Calculations on the nickel aluminum silicide Ni9Al8Si8 (space group F-43m) with r²SCAN yield an E_form of -0.53 eV per atom.